crystal & space group & system & method & remark & result \\
\hline
4H-silicon carbide & - & Mg–O defect pair (Mg(Si)–O(C)), 4H polytype, charge +1, spin 1/2, on the hexagonal site of C and the quasi-cubic site of Si, about C1 symmetry, nucleus: C with 3 Si at 1.85 to 1.86 Å and 1 Mg at 2.16 Å, with the most spin & r2SCAN on HSE06 geometries & in a test radical the isotropic part was over 25% off the all-electron value & isotropic HFCC for ¹³C 66.8 MHz; axial component b of the carbon-13 hyperfine tensor (A∥ = a + 2b) 44.2 MHz \\
interstitial O in amorphous In-Zn oxide (In:Zn = 2:1) & - & mean over 3 sites with 3 In + 1 Zn around the defect's anion & HSE06 & a learned potential made the glass; not checked against measurements; it may sooner change its charge at most sites; a lower hop is often missed & lowest single-hop barrier (charge -2, the spare oxide ion moves on) 0.81 eV \\
titanium silicon carbide & P63/mmc & Rh replacing C (Rh(C)) & PBEsol on r2SCAN geometries & not checked against measurements & solution energy of Rh relative to bulk Rh and diamond 4.91 eV \\
SiH3SiH2SiH2 adsorbed on Si-terminated IrSi(011) (axes b < a < c) precovered with 4.4 PF3 per nm² & - & simulation cell of 1.57 nm² in the surface plane & RPBE//rev-vdW-DF2 & the same calculation in rev-vdW-DF2 missed its lab check on clean surfaces; an adsorbate has partly split; an adsorbed state may be short-lived & shift in adsorption energy vs. the clean surface (positive if weaker) 2.21 eV \\
a-In–Ga–Zn–O with cation ratio In:Ga:Zn = 1:3:6 & - & O atom (bonded to 4 Zn; 3.40 Å from the defect) at interstitial H (charge +1; as a hydroxyl; nearest metals Zn at 2.5 Å, Zn at 2.5 Å, Zn at 2.6 Å, Ga at 3.1 Å and In at 3.6 Å) & r²SCAN & such values missed their lab check; a learned potential made the glass; includes a lasting rearrangement of the glass & NQCC C_Q for ¹⁷O 1.91 MHz; asymmetry parameter of the nuclear quadrupole interaction 0.59 \\
monoclinic hafnium oxide & - & Nb–Sn defect pair (Nb(Hf)–Sn(Hf)), charge -2, spin 1/2, about C1 symmetry, nucleus: Nb with 7 O at 1.95 to 2.28 Å, part of the defect and with the most spin & DD-PBE0 on HSE06 geometries & - & Voronoi spin population of the atom 0.760 electrons \\
pristine (10-10) face of AlN & - & ordered monolayer of the thiol C7H8S (R-SH → RS* + H*, R = benzyl, H* on a surface anion), 4.32 molecules/nm², 2 per cell & r2SCAN+rVV10 on rev-vdW-DF2 geometries & this kind of calculation missed its lab check; such changes were mostly too negative & work function shift relative to the uncoated surface, from the vacuum potential step in the absence of band bending -0.26 eV \\
Sc/W co-substituted HfO2 (monoclinic, P21/c) with cation fractions of 6.25% and 3.12%, respectively & - & zero stress, one Hf29Sc2WO64 special quasirandom structure (SQS) & PBEsol & not checked against measurements & energy difference from the polar Pca2_1 phase, E − E(Pca2_1) -59.8 meV per formula unit \\
the reaction SiH4* → SiH3* + H* on Si-terminated TaSi2(10-12) precovered with 7.9 CH3O per nm² & - & 1.53 nm² cell & RPBE//rev-vdW-DF2 & the surface itself rearranges; the layer rearranges into a lower form than its reference; an adsorbed state may be short-lived; it may split as it lands; the layer has a lower arrangement that the search missed; counts from the reactant's rearranged layer; the top may be too high, as its layer is in a higher form than the reactant's; the search may have missed a lower arrangement of the layer; may include a further rebuilding of the surface; the reactant is unbound in this method, so this means little & energy barrier for the surface reaction from the adsorbed initial state 1.39 eV \\
PtAl2 & Fm-3m & I trapped at a vacancy of Al, I next to 4 Pt and 6 Al & PBEsol on rescaled r2SCAN geometries & not checked against measurements; the lowest interstitial has a host atom off its site, which may take a high barrier to reach; in the undisturbed crystal it would dissolve less, bind to vacancies much more strongly and perhaps move faster & binding energy E_b between the vacancy and the I interstitial (zero-point vibrations omitted, positive if binding is favourable) 1.69 eV; I–vacancy binding energy (relative to interstitial I, positive for attraction, with r2SCAN ZPE correction) 1.68 eV \\
oxygen-vacancy–hydrogen complex near the interface of m-HfO2(001) grown on a-SiO2 & - & d = 0.7 Å from interface 1 into m-HfO2 & r²SCAN & one site in one model; the defect moves or rebonds away from this site; the passivant doesn't stay bonded at the defect; a nearby site is lower; a lower state of another sort isn't counted; its depth differs with its charge; not checked against measurements & E_b(H) at constant q = +2 (vs. free H atom, E_b > 0 means bound) 0.26 eV \\
clean titanium (0001) surface & - & ordered monolayer of the amine C12H27N (R-NH2 → RNH2*, R = dodecyl), 4.49 molecules/nm², 1 per cell & optB88-vdW on rev-vdW-DF2 geometries & not checked against measurements; r2SCAN+rVV10's magnetism here may be an artefact; noisy by about 0.05 eV & work function of the bare surface 4.58 eV \\
(CH3)2NNH2* → CH3N(CH2)NH2* + H* on Mo(110) precovered with 5.3 I/nm² & - & simulation cell of 1.12 nm² in the surface plane & optB88-vdW//rev-vdW-DF2 & the same calculation in rev-vdW-DF2 missed its lab check on clean surfaces' barriers; the barrier may be too high, as the path starts above the reactants' lowest state; any barrier to entering the layer is left out & transition-state energy relative to the gas-phase reactant -0.06 eV \\
a-GaZnO (Ga:Zn = 5:1) & - & Ga atom (bonded to 4 O; 2.28 Å from the defect) at an O vacancy holding one H (charge -1; as H on metal; the missing O was bonded to 3 Ga; nearest metals Ga at 1.5 Å, Ga at 1.5 Å, Ga at 1.8 Å, Ga at 3.3 Å and Ga at 3.5 Å) & LAK on r2SCAN geometries & such values missed their lab check; a learned potential made the glass; metals trap two of the electrons & C_Q(⁷¹Ga) 13.7 MHz \\
a free-standing (001) film of 2 cation layers cut from tetragonal (P42/nmc) Hf0.5Zr0.5O2 & - & indexed on a 3.6 × 3.6 × 5.2 Å cell, Hf and Zr in alternate planes, with 2 H2O taken up on each face per 26 Å² cell & r2SCAN+rVV10 & not checked against measurements; it may have no barrier to the lower form; sensitive to the arrangement of H; only metastable & mean bond length in cation plane 1 from the higher-E_vac surface 2.180 Å; mean bond length in cation plane 2 from the higher-E_vac surface 2.162 Å \\
bilayer of GaSe-type GaInTe2 (Te-Ga-In-Te from the bottom) in AbbA CaaC stacking & - & stacking notation starts at the bottom, capitals mark anions & LDA & not checked against measurements & E_v vs. top-surface vacuum level -5.179 eV; energy of the conduction band bottom with the top-side vacuum level set to zero -4.416 eV \\